First-principles data

Task: estimate the derived from HSE06, and from the study of doping limits (r2SCAN, against HSE06's band edges) result for WBeSi10C12 [P-42m].
Answer: Fermi energy range ΔEF between the two doping limits -0.26 eV